α-cristobalite SiO₂(101) surface with 4.9 single silanol groups per nm², V atom (in C3H7O2V; bonded to 2 O, and to 2 O of the surface) of the adsorbed product of the step O-VO(OiPr)2* + H → O-VO(OiPr)* + iPrOH (earlier: VO(OiPr)3 binds at O-H and loses OiPr as iPrOH), adsorption density 0.61 nm⁻² by r²SCAN+rVV10 (remark: the product may have lower forms) -> shortest V–O bond length 1.58 Å, longest V–O bond length 1.85 Å, shortest adsorbate–surface V–O distance 1.85 Å, length of the longest bond from vanadium to surface oxygen 2.09 Å, Δz above the uppermost heavy atom of the adsorbate-free surface 0.9 Å